DFT results

Within r2SCAN meta-GGA, trigonal RbGaGeBr6 (#149) is found to have a formation energy of -1.13 eV/atom. chalcopyrite BeGeN2 was studied in revTPSS (remark: doubtful: it includes the strain energy of another functional's geometry), where its formation energy equals -0.62 eV/atom.